Q: What does r²SCAN give for orthorhombic Hf₃GeAs₂ [No. 71]?
A: The cell volume per atom is 20 Å³ per atom.

Task: estimate the r²SCAN result for La2YNpO8 [P2/m].
Answer: cell volume per atom 14 Å³ per atom